{"compound": "hexagonal Ti3RhPtIn3", "space_group": "P-6", "method": "r²SCAN", "plasma energy ħω_p [eV]": 2.43, "Fermi velocity v_F (rms) [×10⁵ m/s]": 2.89, "product of resistivity and mean free path [×10⁻¹⁶ Ω m²]": 27.6, "minimum plasma frequency [eV]": 1.69, "Drude plasma energy (maximum over directions) [eV]": 3.46, "resistivity–mean free path product along the best axis [×10⁻¹⁶ Ω m²]": 14.6}
{"compound": "NiRu2Pt", "space_group": "Pmma", "method": "r²SCAN", "plasma energy ħω_p [eV]": 5.41, "Fermi velocity v_F (rms) [×10⁵ m/s]": 3.98, "product of resistivity and mean free path [×10⁻¹⁶ Ω m²]": 7.24, "minimum plasma frequency [eV]": 3.58, "Drude plasma energy (maximum over directions) [eV]": 6.24, "resistivity–mean free path product along the best axis [×10⁻¹⁶ Ω m²]": 5.45}
{"compound": "monoclinic Fe2Ni5Pd5", "space_group": "C2/m", "method": "r²SCAN", "plasma energy ħω_p [eV]": 5.11, "Fermi velocity v_F (rms) [×10⁵ m/s]": 4.46, "product of resistivity and mean free path [×10⁻¹⁶ Ω m²]": 11.9, "minimum plasma frequency [eV]": 4.96, "Drude plasma energy (maximum over directions) [eV]": 5.23, "resistivity–mean free path product along the best axis [×10⁻¹⁶ Ω m²]": 10.4}
{"compound": "orthorhombic FeRh3", "space_group": "Cmmm", "method": "r²SCAN", "plasma energy ħω_p [eV]": 6.02, "Fermi velocity v_F (rms) [×10⁵ m/s]": 4.38, "product of resistivity and mean free path [×10⁻¹⁶ Ω m²]": 6.71, "minimum plasma frequency [eV]": 5.14, "Drude plasma energy (maximum over directions) [eV]": 7.29, "resistivity–mean free path product along the best axis [×10⁻¹⁶ Ω m²]": 4.94}
{"compound": "tetragonal GaV2O4", "space_group": "I41/amd", "method": "r2SCAN+U", "plasma energy ħω_p [eV]": 1.75, "Fermi velocity v_F (rms) [×10⁵ m/s]": 3.11, "product of resistivity and mean free path [×10⁻¹⁶ Ω m²]": 50.6, "minimum plasma frequency [eV]": 0.06, "Drude plasma energy (maximum over directions) [eV]": 2.15, "resistivity–mean free path product along the best axis [×10⁻¹⁶ Ω m²]": 33.8}
{"compound": "ScCu2AgGa2", "space_group": "P-3m1", "method": "r²SCAN", "plasma energy ħω_p [eV]": 5.40, "Fermi velocity v_F (rms) [×10⁵ m/s]": 6.27, "product of resistivity and mean free path [×10⁻¹⁶ Ω m²]": 11.4, "minimum plasma frequency [eV]": 5.21, "Drude plasma energy (maximum over directions) [eV]": 5.76, "resistivity–mean free path product along the best axis [×10⁻¹⁶ Ω m²]": 11.2}
{"compound": "IrZn15", "space_group": "P-6m2", "method": "r²SCAN", "plasma energy ħω_p [eV]": 5.83, "Fermi velocity v_F (rms) [×10⁵ m/s]": 9.36, "product of resistivity and mean free path [×10⁻¹⁶ Ω m²]": 14.3, "minimum plasma frequency [eV]": 5.82, "Drude plasma energy (maximum over directions) [eV]": 5.84, "resistivity–mean free path product along the best axis [×10⁻¹⁶ Ω m²]": 13.8}
{"compound": "tetragonal Ca2LaIn9", "space_group": "P4/mmm", "method": "r²SCAN", "plasma energy ħω_p [eV]": 5.64, "Fermi velocity v_F (rms) [×10⁵ m/s]": 8.28, "product of resistivity and mean free path [×10⁻¹⁶ Ω m²]": 13.6, "minimum plasma frequency [eV]": 5.33, "Drude plasma energy (maximum over directions) [eV]": 5.79, "resistivity–mean free path product along the best axis [×10⁻¹⁶ Ω m²]": 13.2}